Compound & Symmetry & Method & Result \\
\hline
B4C & #8 & derived from r2SCAN and from AFQMC on cohesion (with the RPA's size correction) & cohesive energy per volume by AFQMC 0.892 eV/Å³ \\
AuF7SnSr & #46 & DFT (r2SCAN) & calculated band gap 1.20 eV \\
Ag2HfO5V & #129 & r2SCAN+U & volume 13.0 Å³ per atom \\
MoS4(010) slab & #6 & r2SCAN+rVV10 & surface energy 0.11 J/m² \\